With HSE, we obtain for CsKAgSb in P2_1/m, monoclinic a theoretical band gap of 1.52 eV.